At the DFT-r2SCAN level, cadmium silicon diphosphide chalcopyrite shows an electrons per atom (filled shells, Cd 4d) of 10, a band centre from the valence band top (filled shells, Cd 4d) of -8.27 eV, an electrons per atom (filled shells, Si 3p) of 2.4, an electrons per atom (filled shells, P 3p) of 4.1 and a band centre from the valence band top (filled shells, P 3p) of -2.78 eV.